Calculated properties

Calculations on maximum microcline (KAlSi3O8) with DFT-r2SCAN yield a ρ_calc of 2.54 g/cm3, an energy above the convex hull of competing phases of -18 meV atom⁻¹ and a cohesive energy per atom of 6.21 eV/atom. In the lab, it shows a density of 2.56 g/cm³ (microcline, single crystal, 298 K) and a cohesive energy of 5.8108 eV per atom (microcline, atomization enthalpy at 298 K, thermochemical enthalpies).